DFT-r2SCAN run on KPt2Pb2 (space group C2/m) finished: interband ε2 at 0.5 eV = 48, interband ε2 at 0.75 eV = 43, interband ε2 at 1 eV = 30, interband ε2 at 1.25 eV = 21, interband ε2 at 1.5 eV = 19, interband ε2 at 2 eV = 15